At the DFT (PBEsol) level, the (001) surface plane of Mo8WTa3 in Immm (slab thickness = 9.5 Å) shows a work function of 4.14 eV.
At the DFT (PBEsol) level, the (100) surface plane of Sn3CuAu2 in C2/m (slab thickness = 6.5 Å) (remark: doubtful) shows a work function of 4.53 eV.
At the rVV10 level, a sheet of CoTe in P4/nmm (4 layers) shows a work function of 4.24 eV.
At the DFT (PBEsol) level, the (110) surface plane of InCoRhSc in F-43m (slab thickness = 8.8 Å) shows a work function of 4.24 eV.